Calculated properties

| formula | symmetry | case | theory | remark | log10 of the hydrogen solubility (atoms per host atom) at 100 °C | log10 of the hydrogen solubility (atoms per host atom) at 400 °C | log10 of the hydrogen solubility (atoms per host atom) at 800 °C |
|---|---|---|---|---|---|---|---|
| V | Im-3m | H trapped at a vacancy, vacancies in equilibrium, under 1 bar of H2, if no compound forms | DFT (r2SCAN) | not checked against measurements; run without spin, though r2SCAN would give the crystal moments | -27.2 | -16.2 | -11.2 |